{"compound": "Ga3Al2AsSb4", "space_group": "Cm", "method": "DFT-LDA", "conduction-band effective mass [mₑ]": 0.03}